Relaxed structures from a DFT study of an adlayer of iPr-amd on Al/Cu-terminated θ-CuAl2(101)

They can include metastable forms and reference structures, such as a clean host or a free molecule. Learned potentials proposed many of the starting structures, and made any amorphous part.

A slab (Al64C24Cu32H51N6), relaxed in rev-vdW-DF2 with the first 40 atoms held:
177
Lattice="14.366 0 0 -5.9777 13.0633 0 0 0 27.5" pbc="T T F"
Al 4.841 0.175 6
Al 9.481 1.808 6
Al -0.245 3.441 6
Al 4.395 5.074 6
Al 9.035 6.707 6
Al -0.691 8.339 6
Al 3.949 9.972 6
Al 8.589 11.605 6
Cu 0.677 1.055 6.348
Cu 5.317 2.688 6.348
Cu 9.958 4.321 6.348
Cu 0.232 5.954 6.348
Cu 4.872 7.587 6.348
Cu 9.512 9.22 6.348
Cu -0.214 10.852 6.348
Cu 4.426 12.485 6.348
Al 12.49 0.901 6.696
Al 2.764 2.534 6.696
Al 7.404 4.167 6.696
Al -2.322 5.8 6.696
Al 2.318 7.433 6.696
Al 6.958 9.066 6.696
Al -2.768 10.699 6.696
Al 1.872 12.332 6.696
Al 7.045 1.556 7.896
Al 11.685 3.189 7.896
Al 1.959 4.822 7.896
Al 6.599 6.455 7.896
Al -3.127 8.088 7.896
Al 1.513 9.721 7.896
Al 6.153 11.353 7.896
Al -3.573 12.986 7.896
Cu 4.492 1.402 8.244
Cu 9.132 3.035 8.244
Cu -0.594 4.668 8.244
Cu 4.046 6.301 8.244
Cu 8.686 7.934 8.244
Cu -1.04 9.567 8.244
Cu 3.6 11.2 8.244
Cu 8.24 12.833 8.244
Al 9.979 0.655 8.606
Al 0.33 2.279 8.571
Al 4.932 3.92 8.617
Al 9.573 5.541 8.565
Al -0.138 7.184 8.622
Al 4.478 8.806 8.574
Al 9.145 10.444 8.582
Al -0.558 12.088 8.578
Al 12.462 0.841 9.709
Al -2.357 5.754 9.681
Al 6.915 9.024 9.715
Al -2.778 10.673 9.693
Al 2.754 2.491 9.78
Al 7.392 4.13 9.766
Al 2.317 7.384 9.782
Al 1.852 12.287 9.812
Cu 3.633 0.108 10.117
Cu -1.456 3.353 10.106
Cu 7.835 6.636 10.12
Cu 2.733 9.891 10.139
Cu -1.924 8.297 10.204
Cu 7.403 11.486 10.168
Cu 8.241 1.775 10.271
Cu 3.187 5.033 10.258
Al 5.726 1.52 10.51
Al 10.345 3.163 10.5
Al 0.661 4.776 10.502
Al 5.299 6.449 10.51
Al 0.23 9.63 10.489
Al 4.797 11.323 10.494
Al -4.897 12.837 10.48
Al 9.8 8.202 10.607
Al 0.243 2.152 11.496
Al -0.651 11.943 11.531
Al 9.959 0.583 11.635
Al 4.974 3.856 11.603
Al 9.511 5.5 11.619
Al -0.154 7.073 11.622
Al 4.428 8.759 11.622
Cu -2.755 6.846 11.924
Cu -3.178 11.754 11.927
Cu 12.088 1.985 11.984
Cu 7.016 5.274 12.025
Cu 1.911 8.468 12.044
Cu 6.484 10.153 11.997
Cu 7.417 0.288 12.115
Cu 2.399 3.539 12.071
Al 12.069 4.502 12.219
Al 6.471 12.668 12.241
Al 2.626 1.111 12.301
Al 7.138 7.82 12.27
Al 8.998 10.408 12.322
Al -2.857 9.398 12.379
Al 1.884 10.945 12.364
Al 7.67 2.975 12.573
Al 2.604 6.173 12.562
H 4.943 1.202 13.393
H 0.027 4.186 13.457
N 6.877 1.615 13.887
N 1.898 4.811 13.953
H 5.146 7.484 14.005
H 10.443 3.85 14.071
N 8.739 2.755 14.237
N 3.676 6.103 14.219
H -1.788 7.738 14.246
C 5.512 1.274 14.341
N -3.113 9.283 14.298
N 9.21 10.41 14.312
H 7.274 11.021 14.272
C 0.586 4.313 14.405
H -0.395 9.742 14.398
H -5.706 13.058 14.423
H 4.893 3.346 14.563
H 0.062 12.234 14.609
H 11.143 1.56 14.745
H 1.376 2.295 14.7
H -0.14 6.33 14.73
C 7.862 1.928 14.78
C 2.826 5.287 14.826
H 6.238 5.372 14.783
H -0.381 2.44 14.882
C 9.906 3.342 14.895
C 4.71 6.922 14.854
H -1.654 12.614 14.875
C -2.072 8.492 15.01
C -4.066 9.973 14.955
C 8.081 11.055 15.032
C -0.625 12.979 15.037
C 4.865 2.407 15.138
C 0.577 2.941 15.093
C -0.194 5.344 15.215
H 3.808 2.16 15.333
H -1.253 5.045 15.256
H 3.301 8.517 15.293
C -0.792 9.278 15.314
C 8.282 12.545 15.321
H 8.888 5.203 15.36
C 10.905 2.342 15.483
C 5.876 6.148 15.476
H 7.314 13 15.587
H 11.841 2.872 15.717
H 6.712 6.845 15.65
H -0.017 8.595 15.697
C 4.116 7.974 15.797
C 9.493 4.442 15.878
H 10.78 7.273 15.99
H 7.499 9.192 15.995
H 8.327 0.323 16.096
H 5.361 2.578 16.108
H 4.893 8.702 16.074
H -0.942 10.072 16.061
H -5.384 12.751 16.145
H -0.455 13.029 16.123
C 7.937 1.354 16.164
H 0.677 3.013 16.187
H 0.172 5.433 16.25
C -2.582 7.672 16.201
C 7.502 10.271 16.215
H 10.389 4.931 16.289
C 2.839 4.973 16.295
H 10.558 1.862 16.409
H 5.631 5.684 16.443
H -1.909 6.822 16.363
C -3.864 10.312 16.417
H 6.457 10.588 16.36
H 2.395 3.994 16.493
H 6.948 1.299 16.627
H -4.294 11.291 16.638
H 8.902 4.05 16.721
H 3.862 4.98 16.683
H 3.726 7.53 16.725
H -2.798 10.352 16.654
H 8.596 1.935 16.812
H 2.266 5.731 16.851
H -2.615 8.237 17.14
H -4.336 9.577 17.08
H 8.027 10.438 17.164

A slab (Al64C32Cu32H68N8), relaxed in rev-vdW-DF2 with the first 40 atoms held:
204
Lattice="14.366 0 0 -5.9777 13.0633 0 0 0 27.5" pbc="T T F"
Al 4.841 0.175 6
Al 9.481 1.808 6
Al -0.245 3.441 6
Al 4.395 5.074 6
Al 9.035 6.707 6
Al -0.691 8.339 6
Al 3.949 9.972 6
Al 8.589 11.605 6
Cu 0.677 1.055 6.348
Cu 5.317 2.688 6.348
Cu 9.958 4.321 6.348
Cu 0.232 5.954 6.348
Cu 4.872 7.587 6.348
Cu 9.512 9.22 6.348
Cu -0.214 10.852 6.348
Cu 4.426 12.485 6.348
Al 12.49 0.901 6.696
Al 2.764 2.534 6.696
Al 7.404 4.167 6.696
Al -2.322 5.8 6.696
Al 2.318 7.433 6.696
Al 6.958 9.066 6.696
Al -2.768 10.699 6.696
Al 1.872 12.332 6.696
Al 7.045 1.556 7.896
Al 11.685 3.189 7.896
Al 1.959 4.822 7.896
Al 6.599 6.455 7.896
Al -3.127 8.088 7.896
Al 1.513 9.721 7.896
Al 6.153 11.353 7.896
Al -3.573 12.986 7.896
Cu 4.492 1.402 8.244
Cu 9.132 3.035 8.244
Cu -0.594 4.668 8.244
Cu 4.046 6.301 8.244
Cu 8.686 7.934 8.244
Cu -1.04 9.567 8.244
Cu 3.6 11.2 8.244
Cu 8.24 12.833 8.244
Al 10.026 0.672 8.591
Al 0.356 2.296 8.623
Al 4.903 3.902 8.596
Al 9.541 5.545 8.576
Al -0.136 7.188 8.574
Al 4.474 8.804 8.581
Al 9.111 10.477 8.559
Al -0.648 12.077 8.573
Al 1.805 12.278 9.643
Al 12.506 0.886 9.715
Al 7.388 4.099 9.674
Al -2.372 5.747 9.686
Al 2.302 7.397 9.706
Al 6.946 9.001 9.661
Al -2.782 10.664 9.662
Al 2.756 2.495 9.882
Cu 3.13 4.975 10.113
Cu -1.871 8.214 10.119
Cu -1.395 3.392 10.216
Cu 7.788 6.639 10.211
Cu 2.708 9.963 10.222
Cu 3.644 0.165 10.267
Cu 8.257 1.778 10.258
Cu 7.387 11.588 10.262
Al 5.831 1.29 10.376
Al 9.891 8.01 10.449
Al 4.937 11.232 10.354
Al 10.441 3.195 10.511
Al 5.27 6.181 10.451
Al -4.866 13.021 10.542
Al 0.604 4.948 10.62
Al 0.177 9.596 10.557
Al 10.026 0.688 11.538
Al 4.354 8.641 11.521
Al 9.11 10.343 11.499
Al 0.423 2.29 11.646
Al 9.601 5.427 11.592
Al -0.588 11.89 11.612
Cu 7.083 5.085 11.921
Cu -2.819 6.876 11.911
Cu 6.579 9.941 11.908
Cu -3.17 11.702 11.904
Cu 7.562 0.063 11.962
Cu 12.186 1.91 11.995
Cu 1.858 8.488 11.967
Cu 2.492 3.691 12.15
Al -2.797 9.364 12.146
Al 6.785 2.762 12.316
Al 2.43 6.192 12.263
Al -0.299 7.208 12.27
Al 6.597 7.543 12.339
Al 4.165 1.905 12.4
Al -1.779 4.711 12.355
Al 3.183 11.301 12.408
Al 6.209 12.513 12.44
Al 4.763 4.711 12.82
H 8.654 7.533 13.533
H 0.09 0.056 13.711
H 8.82 11.38 13.907
H 2.827 0.423 14.03
H 8.723 2.92 13.952
N 6.916 1.972 14.097
H 12.875 2.803 14.138
H -0.903 9.133 14.109
N 4.725 1.168 14.156
N -1.127 4.808 14.211
N 6.794 6.919 14.168
N -0.712 7.098 14.227
H 2.008 10.074 14.155
N 3.892 10.903 14.192
N 6.082 11.76 14.273
C 8.517 12.29 14.442
H 8.858 0.244 14.486
C 8.172 7.391 14.529
H -3.148 8.206 14.539
H -1.249 11.621 14.567
C 5.92 1.339 14.744
H 10.185 1.387 14.725
C 8.22 2.32 14.739
H 8.929 5.382 14.654
N 5.028 5.454 14.668
H 2.568 8.014 14.736
H 7.522 9.44 14.719
C 3.611 0.432 14.815
C 5.038 11.125 14.842
C -1.248 3.534 14.943
C -0.853 5.935 14.882
C -1.021 8.378 14.915
H 4.246 8.498 14.888
C 2.822 10.167 14.908
H -2.974 11.416 14.865
C 9.16 1.142 15.042
H 3.697 3.948 15.006
H 9.256 9.199 14.98
H 0.388 2.101 15.105
C 5.982 6.311 15.059
C -2.096 12.015 15.147
H 10.997 3.747 15.209
H 2.32 5.951 15.155
C 9.015 6.324 15.213
H 10.07 6.617 15.193
C 3.231 8.723 15.249
C 8.262 8.773 15.182
C 7.208 12.096 15.186
H -5.061 12.526 15.171
H 12.703 1.104 15.253
H 0.886 3.771 15.311
C -2.476 8.442 15.377
C 0.088 3.058 15.552
C 4.097 4.778 15.623
H 2.724 2.191 15.734
H 7.441 4.098 15.702
H -2.714 9.452 15.742
H 1.352 11.557 15.705
C 11.873 3.547 15.845
C 8.086 3.246 15.947
H 0.929 8.56 15.886
H 7.377 11.261 15.88
C 12.828 0.288 15.972
C 2.998 1.165 16.01
C 2.878 5.598 16.036
C 6.157 0.824 16.146
H 9.195 0.904 16.118
C -0.113 8.842 16.057
H -0.176 9.936 16.113
C 2.231 11.009 16.063
H 9.077 3.632 16.221
H -2.679 7.74 16.199
H -1.912 11.848 16.221
H 2.081 0.647 16.332
H 7.218 0.671 16.339
H 11.721 2.579 16.34
H 8.725 6.153 16.26
H 3.191 8.522 16.331
H 8.128 8.76 16.276
H 5.99 9.811 16.255
C 5.223 10.598 16.26
H -0.335 12.941 16.314
C -0.632 5.92 16.384
H 2.946 11.753 16.431
H 11.881 0.187 16.521
C 6.149 6.653 16.527
H 0.047 2.919 16.645
H 5.66 3.633 16.642
H 11.9 4.32 16.623
H 2.213 4.957 16.633
H 0.278 6.481 16.616
H 6.72 7.575 16.642
H 13.621 0.556 16.686
H 3.147 6.462 16.66
H 4.321 10.166 16.68
H 7.685 2.729 16.829
H -0.513 4.915 16.783
H 3.674 1.188 16.873
H 5.776 1.54 16.887
C 4.706 4.116 16.867
H -1.463 6.398 16.922
H 1.921 10.384 16.912
H 5.558 11.382 16.949
H 5.167 6.804 16.991
H -0.426 8.452 17.035
H 6.664 5.859 17.084
H 4.005 3.347 17.217
H 4.851 4.813 17.701

A slab (Al64C32Cu32H68N8), relaxed in rev-vdW-DF2 with the first 40 atoms held:
204
Lattice="14.366 0 0 -5.9777 13.0633 0 0 0 27.5" pbc="T T F"
Al 4.841 0.175 6
Al 9.481 1.808 6
Al -0.245 3.441 6
Al 4.395 5.074 6
Al 9.035 6.707 6
Al -0.691 8.339 6
Al 3.949 9.972 6
Al 8.589 11.605 6
Cu 0.677 1.055 6.348
Cu 5.317 2.688 6.348
Cu 9.958 4.321 6.348
Cu 0.232 5.954 6.348
Cu 4.872 7.587 6.348
Cu 9.512 9.22 6.348
Cu -0.214 10.852 6.348
Cu 4.426 12.485 6.348
Al 12.49 0.901 6.696
Al 2.764 2.534 6.696
Al 7.404 4.167 6.696
Al -2.322 5.8 6.696
Al 2.318 7.433 6.696
Al 6.958 9.066 6.696
Al -2.768 10.699 6.696
Al 1.872 12.332 6.696
Al 7.045 1.556 7.896
Al 11.685 3.189 7.896
Al 1.959 4.822 7.896
Al 6.599 6.455 7.896
Al -3.127 8.088 7.896
Al 1.513 9.721 7.896
Al 6.153 11.353 7.896
Al -3.573 12.986 7.896
Cu 4.492 1.402 8.244
Cu 9.132 3.035 8.244
Cu -0.594 4.668 8.244
Cu 4.046 6.301 8.244
Cu 8.686 7.934 8.244
Cu -1.04 9.567 8.244
Cu 3.6 11.2 8.244
Cu 8.24 12.833 8.244
Al -0.116 7.194 8.55
Al 10.022 0.66 8.606
Al 0.323 2.278 8.571
Al 5 3.911 8.614
Al 9.529 5.558 8.599
Al 4.472 8.823 8.603
Al 9.125 10.442 8.566
Al -0.569 12.07 8.595
Al 12.483 0.865 9.733
Al 2.741 2.458 9.743
Al -2.367 5.789 9.671
Al -2.813 10.679 9.719
Al 1.876 12.269 9.707
Al 2.305 7.353 9.765
Al 6.931 9.02 9.764
Al 7.433 4.093 9.882
Cu 3.636 0.092 10.122
Cu -1.47 3.348 10.061
Cu -1.901 8.293 10.119
Cu 7.391 11.537 10.12
Cu 3.197 4.95 10.154
Cu 8.298 1.735 10.286
Cu 7.816 6.675 10.282
Cu 2.731 9.92 10.283
Al 1.026 0.051 10.518
Al 5.781 1.411 10.525
Al 10.424 3.131 10.545
Al 0.679 4.572 10.451
Al 5.309 6.382 10.498
Al 9.9 8.081 10.485
Al 0.214 9.697 10.499
Al 4.853 11.322 10.498
Al -0.184 7.012 11.407
Al 4.946 3.742 11.543
Al 10.035 0.573 11.647
Al 9.636 5.486 11.559
Al 4.553 8.738 11.569
Al 9.046 10.413 11.608
Al -0.683 11.942 11.648
Cu 7.478 0.127 11.994
Cu 12.306 2.005 12.02
Cu 2.412 3.481 12.026
Cu -2.71 6.941 11.983
Cu 1.95 8.367 12.045
Cu 6.573 10.17 12.031
Cu -3.255 11.879 11.981
Cu 7.053 5.153 12.1
Al -1.918 4.657 12.167
Al -2.851 9.464 12.225
Al 2.161 5.935 12.284
Al 6.589 12.666 12.282
Al 7.451 2.697 12.642
Al 7.379 7.945 12.594
Al 2.187 10.963 12.648
Al 2.272 1.16 12.781
Al 0.146 2.93 12.873
H 4.645 6.165 13.185
H -0.474 8.942 13.276
H 10.511 3.322 13.464
N 6.544 6.57 13.815
N 1.353 9.566 13.923
H -4.734 12.039 13.95
H 5.086 0.731 14.117
N 8.681 2.855 14.176
C 5.147 6.245 14.17
C 0.009 9.064 14.265
N 6.672 1.992 14.387
N 8.306 7.785 14.395
H 4.513 8.316 14.371
N 3.173 10.743 14.37
H 4.716 12.072 14.401
N 1.354 0.922 14.54
C 10.054 3.235 14.469
H -0.834 11.04 14.495
H 5.696 4.176 14.578
H 3.966 4.512 14.58
H 9.597 5.343 14.606
H 0.768 7.05 14.593
H 9.544 9.373 14.64
H 10.649 1.17 14.743
H -0.998 7.201 14.662
H -3.331 7.378 14.66
N 0.421 3 14.82
H -0.226 4.932 14.807
C 7.431 6.887 14.807
H 5.872 10.013 14.842
C 4.943 4.915 14.877
C 4.438 7.365 14.917
C -0.052 7.692 14.941
C 2.257 9.921 14.871
C -4.757 12.564 14.93
C 5.598 1.193 14.986
C 7.767 2.411 15.041
H 11.266 4.927 15.024
H 3.37 7.112 15.003
H -1.881 9.718 15.027
C -0.841 10.073 15.015
H 11.931 2.342 15.053
H 3.911 2.579 15.081
C 10.22 4.598 15.121
H 2.126 5.158 15.125
C 4.229 11.406 15.139
H -2.636 12.245 15.15
C 10.855 2.151 15.189
H 7.474 12.896 15.156
C 9.261 8.498 15.256
H 7.977 11.208 15.257
H 0.866 12.497 15.269
C 0.895 1.88 15.368
C 0.209 4.259 15.569
C 10.549 7.742 15.578
C 8.256 12.226 15.55
C 5.332 10.495 15.673
H -3.632 10.898 15.715
C -3.56 11.994 15.687
C 6.135 0.046 15.847
C 4.523 1.973 15.759
H 2.946 13.009 15.81
H 4.838 7.502 15.935
C 1.537 4.881 16.01
H 4.943 5.013 15.975
H -0.023 7.762 16.04
H 7.142 5.192 16.063
H -3.12 8.422 16.094
H -0.519 10.215 16.058
H 9.97 4.594 16.194
C 7.392 6.253 16.169
H 6.044 11.112 16.236
C 3.658 12.299 16.245
H -0.675 12.472 16.168
H 3.855 1.261 16.262
H 10.638 2.114 16.269
H 10.369 6.893 16.251
H 1.945 8.385 16.334
C 2.179 9.454 16.299
H 7.607 9.377 16.404
H 4.963 9.716 16.353
C 7.927 2.492 16.54
H 4.952 2.633 16.529
H 12.705 3.584 16.51
H 2.144 4.189 16.613
H 1.357 5.785 16.611
C 8.633 9.022 16.561
C -0.801 4.228 16.73
H 8.358 6.337 16.672
H 8.248 12.28 16.65
H -3.477 12.35 16.726
H 4.471 12.865 16.723
H 6.634 0.4 16.758
H 8.522 3.375 16.8
H 6.625 6.718 16.808
H 3.115 9.623 16.833
H 1.379 9.989 16.834
H 8.45 1.615 16.945
C 0.88 1.681 16.866
H -1.179 5.251 16.885
H 9.229 9.86 16.946
H 6.953 2.566 17.036
H 3.141 11.727 17.028
H 1.429 0.786 17.159
H -0.152 1.597 17.238
H 8.616 8.255 17.347
H 1.342 2.539 17.37
H -0.351 3.899 17.676

A slab (Al64C32Cu32H68N8), relaxed in rev-vdW-DF2 with the first 40 atoms held:
204
Lattice="14.366 0 0 -5.9777 13.0633 0 0 0 27.5" pbc="T T F"
Al 4.841 0.175 6
Al 9.481 1.808 6
Al -0.245 3.441 6
Al 4.395 5.074 6
Al 9.035 6.707 6
Al -0.691 8.339 6
Al 3.949 9.972 6
Al 8.589 11.605 6
Cu 0.677 1.055 6.348
Cu 5.317 2.688 6.348
Cu 9.958 4.321 6.348
Cu 0.232 5.954 6.348
Cu 4.872 7.587 6.348
Cu 9.512 9.22 6.348
Cu -0.214 10.852 6.348
Cu 4.426 12.485 6.348
Al 12.49 0.901 6.696
Al 2.764 2.534 6.696
Al 7.404 4.167 6.696
Al -2.322 5.8 6.696
Al 2.318 7.433 6.696
Al 6.958 9.066 6.696
Al -2.768 10.699 6.696
Al 1.872 12.332 6.696
Al 7.045 1.556 7.896
Al 11.685 3.189 7.896
Al 1.959 4.822 7.896
Al 6.599 6.455 7.896
Al -3.127 8.088 7.896
Al 1.513 9.721 7.896
Al 6.153 11.353 7.896
Al -3.573 12.986 7.896
Cu 4.492 1.402 8.244
Cu 9.132 3.035 8.244
Cu -0.594 4.668 8.244
Cu 4.046 6.301 8.244
Cu 8.686 7.934 8.244
Cu -1.04 9.567 8.244
Cu 3.6 11.2 8.244
Cu 8.24 12.833 8.244
Al 10.022 0.67 8.59
Al 0.351 2.294 8.62
Al 4.899 3.901 8.596
Al 9.541 5.544 8.579
Al -0.137 7.187 8.575
Al 4.47 8.803 8.581
Al 9.108 10.476 8.558
Al -0.649 12.076 8.573
Al 1.804 12.278 9.642
Al 12.502 0.881 9.712
Al 7.386 4.098 9.672
Al -2.366 5.747 9.688
Al 2.301 7.393 9.706
Al 6.943 8.999 9.66
Al -2.784 10.663 9.659
Al 2.75 2.493 9.876
Cu 3.128 4.974 10.116
Cu -1.871 8.212 10.126
Cu -1.402 3.385 10.211
Cu 7.783 6.637 10.214
Cu 2.704 9.96 10.221
Cu 3.641 0.164 10.265
Cu 8.253 1.779 10.26
Cu 7.38 11.585 10.261
Al 5.828 1.289 10.374
Al 5.268 6.18 10.449
Al 9.88 8.014 10.445
Al 4.931 11.227 10.354
Al 10.434 3.19 10.51
Al -4.87 13.019 10.538
Al 0.592 4.934 10.622
Al 0.175 9.596 10.555
Al 10.016 0.683 11.54
Al 4.348 8.637 11.519
Al 9.1 10.345 11.5
Al 0.412 2.281 11.643
Al 9.589 5.422 11.596
Al -0.592 11.888 11.608
Cu 7.074 5.079 11.924
Cu -2.838 6.876 11.907
Cu 6.573 9.937 11.909
Cu -3.176 11.702 11.9
Cu 7.556 0.063 11.962
Cu 12.174 1.903 11.992
Cu 1.852 8.484 11.966
Cu 2.478 3.682 12.143
Al -2.82 9.363 12.141
Al -0.309 7.185 12.237
Al 6.772 2.756 12.322
Al -1.853 4.683 12.342
Al 2.404 6.183 12.261
Al 6.588 7.539 12.342
Al 4.151 1.896 12.391
Al 3.17 11.295 12.406
Al 6.196 12.506 12.441
Al 4.746 4.7 12.804
H 8.636 7.515 13.553
H 0.078 0.031 13.71
H 8.796 11.353 13.909
H 2.804 0.408 14.008
H 8.703 2.903 13.969
N 4.701 1.154 14.147
N 6.892 1.959 14.102
H 12.838 2.779 14.12
H -0.955 9.107 14.057
H 2 10.042 14.149
N -1.172 4.786 14.186
N 6.771 6.903 14.17
N -0.755 7.074 14.187
N 3.875 10.888 14.19
N 6.064 11.749 14.274
C 8.5 12.267 14.443
H 8.82 0.222 14.494
C 8.146 7.371 14.545
H -3.191 8.177 14.528
H -1.278 11.604 14.558
C 5.893 1.323 14.742
H 10.154 1.356 14.731
N 4.997 5.44 14.655
H 8.902 5.361 14.667
H 2.595 7.99 14.715
H 7.496 9.419 14.732
C 3.583 0.417 14.799
C 8.194 2.3 14.751
C -0.895 5.916 14.85
C 5.02 11.113 14.841
H -3.005 11.403 14.847
C -1.285 3.515 14.922
C -1.059 8.356 14.87
H 4.26 8.498 14.922
C 2.81 10.146 14.905
H 3.663 3.935 14.981
H 9.228 9.178 15.012
C 9.129 1.116 15.051
H 0.356 2.088 15.083
H 2.286 5.936 15.141
C 5.95 6.293 15.054
C -2.128 12.001 15.134
H 10.96 3.709 15.191
C 8.981 6.3 15.232
H 10.037 6.594 15.23
C 8.231 8.751 15.202
C 7.19 12.08 15.187
H -5.076 12.497 15.17
H 12.69 1.089 15.254
H 0.851 3.76 15.28
C 3.231 8.706 15.252
C -2.507 8.425 15.353
C 0.055 3.046 15.527
C 4.062 4.76 15.604
H 2.689 2.177 15.71
H 7.418 4.076 15.721
H -2.739 9.44 15.705
H 1.347 11.554 15.676
C 11.839 3.525 15.828
H 0.908 8.54 15.793
H 7.356 11.246 15.882
C 12.815 0.274 15.972
C 2.962 1.151 15.989
C 8.058 3.22 15.963
C 2.843 5.577 16.02
C -0.128 8.828 15.988
H -0.186 9.923 16.036
C 6.123 0.801 16.142
H 9.164 0.877 16.127
C 2.207 10.987 16.052
H 9.05 3.602 16.244
H -2.698 7.736 16.189
H -1.95 11.834 16.209
H 2.046 0.633 16.308
H 7.184 0.648 16.34
H 11.698 2.563 16.336
H 8.677 6.123 16.274
H 3.162 8.499 16.331
H 8.086 8.736 16.294
H 5.975 9.81 16.264
C 5.202 10.591 16.262
H -0.367 12.915 16.301
C -0.667 5.908 16.351
H 2.924 11.717 16.446
H 11.87 0.176 16.525
C 6.107 6.632 16.524
H 0.02 2.911 16.621
H 5.621 3.603 16.615
H 11.86 4.309 16.595
H 2.176 4.93 16.61
H 0.247 6.466 16.576
H 6.672 7.556 16.646
H 13.611 0.541 16.684
H 3.108 6.436 16.651
H 4.302 10.154 16.68
H 7.652 2.7 16.841
C 4.669 4.089 16.844
H -0.549 4.904 16.753
H 3.635 1.175 16.856
H 5.736 1.511 16.885
H -1.494 6.389 16.891
H 1.866 10.36 16.887
H 5.529 11.38 16.949
H 5.122 6.777 16.982
H -0.419 8.448 16.977
H 6.623 5.839 17.082
H 3.965 3.322 17.191
H 4.819 4.781 17.682
